Simulation summary

formula & space group & case & functional & surface energy [J m-2] \\
\hline
In$_{4}$PdY$_{5}$(110) & P4/mmm & d$_{slab}$ = 9.9 Å & PET-OMAD-S (machine-learned potential) & 0.9 \\